{"compound": "TiN/2.1 nm HfO2/0.7 nm SiO2 (O-plane vacancies: 3, contact-plane vacancies: 4, 2nd plane: 4 C)", "method": "VASP (PBE)", "threshold gate voltage [V]": 0.601, "base-10 logarithm of the gate leakage current density [A/cm²]": -7.07, "Q_ch/q [10¹²/cm²]": 1.32, "effective work function [eV]": 4.81}
{"compound": "SiO2(0.7 nm)/HfO2(2.1 nm)/TiC structure having 1 Al and 2 Zr in its capping plane, 3 atom(s) missing from its oxygen plane and 4 missing from its contact plane", "method": "Our DFT code (PBE)", "threshold gate voltage [V]": 1.13, "base-10 logarithm of the gate leakage current density [A/cm²]": -14.9, "Q_ch/q [10¹²/cm²]": 5.14e-08, "effective work function [eV]": 5.33, "ideal work of adhesion [J/m^2]": 8.22}